First-principles data

compound & space group & system & method & electronic density of states near the Fermi level (within about 0.4 eV) [states/eV per atom] \\
\hline
tetragonal CuNb$_5$Pt$_4$ & P4/mmm, #123 & neutral Pt-on-Cu antisite, calculated in a cell of 40 atoms & optB86b-vdW & 0.734 \\